RbNb3VCl11 (Pnma)
functional: r2SCAN+U
energy above the convex hull: 0.0 meV per atom
volumetric mass density: 3.46 g cm⁻³